sodium aluminum silicide (NaAlSi), (100)-oriented slab, thickness ≈ 8 Å, Zn substituted for the outermost Al by PBE+D3(BJ) (remark: doubtful) => density of states within about 0.2 eV of the Fermi level 0.629 states/eV per atom
CaMgMn3O8 in Cm by PBEsol (remark: doubtful) => hole mass (harmonic mean over directions) 5.236 m_e